Calculated properties

compound & space group & method & optical reflectivity R at 450 nm [%] & optical reflectivity R at 550 nm [%] & optical reflectivity R at 633 nm [%] & optical reflectivity R at 650 nm [%] \\
\hline
Hf3ZrSb2P2 & P3m1 & r2SCAN meta-GGA & 42 & 43 & 44 & 46 \\
D03 YMg3 & Fm-3m & r2SCAN meta-GGA & 52 & 62 & 56 & 55 \\
RuRhPt & Imm2, no. 44 & r2SCAN meta-GGA & 76 & 79 & 79 & 80 \\
V$_3$Mo & Fm$\bar{3}$m, no. 225 & r2SCAN meta-GGA & 55 & 58 & 58 & 58 \\
Pd6Au5In & Cmmm & r2SCAN meta-GGA & 54 & 60 & 62 & 63 \\
Ba$_2$Pd$_2$Al & C2/c, no. 15 & r2SCAN meta-GGA & 46 & 52 & 57 & 57 \\
Sc$_3$Zr$_3$PdTe$_2$ & P$\bar{6}$2m, no. 189 & r2SCAN meta-GGA & 46 & 48 & 52 & 52 \\
La2Au2Al3 & C2/m & r2SCAN meta-GGA & 55 & 58 & 59 & 59 \\
CaLaAgGe & F$\bar{4}$3m, no. 216 & r2SCAN meta-GGA & 64 & 53 & 44 & 44 \\
SrMg6Sn2 & P4/mmm & r2SCAN meta-GGA & 67 & 70 & 69 & 70 \\
NbFe$_4$Ni & F$\bar{4}$3m, no. 216 & r2SCAN meta-GGA & 54 & 60 & 62 & 62 \\
La$_3$Pt$_8$Ag & R3m, no. 160 & r2SCAN meta-GGA & 52 & 52 & 53 & 54 \\
LaAg2In3 & C2/m & r2SCAN meta-GGA & 58 & 62 & 65 & 65 \\
ScCoRh$_2$B & P4/mmm, no. 123 & r2SCAN meta-GGA & 56 & 59 & 54 & 54 \\
CaPt2B2C & I4/mmm & r2SCAN meta-GGA & 46 & 47 & 48 & 48 \\
Zr$_3$Pt$_{12}$Ga & P4/mmm, no. 123 & r2SCAN meta-GGA & 60 & 55 & 61 & 62 \\
Zr$_2$BS & R$\bar{3}$m, no. 166 & r2SCAN meta-GGA & 44 & 42 & 43 & 43 \\
Ca$_7$Ni$_4$Si$_{13}$ & P4/m, no. 83 & r2SCAN meta-GGA & 51 & 53 & 53 & 53 \\
Ra$_2$EuTeO$_6$ & Fm$\bar{3}$m, no. 225 & r2SCAN meta-GGA & 14 & 13 & 10 & 10 \\
PdPt$_2$Bi & Imma, no. 74 & r2SCAN meta-GGA & 60 & 60 & 62 & 62 \\
CaHfNbIr$_2$ & I$\bar{4}$m2, no. 119 & r2SCAN meta-GGA & 40 & 40 & 44 & 46 \\
CaRh$_3$ZnGa & P$\bar{6}$m2, no. 187 & r2SCAN meta-GGA & 56 & 64 & 69 & 69 \\
CsCl-type ScAg & - & r2SCAN meta-GGA & 38 & 31 & 42 & 46 \\
Y$_3$CuAl$_3$Sn$_2$ & P$\bar{6}$2m, no. 189 & r2SCAN meta-GGA & 52 & 53 & 56 & 56 \\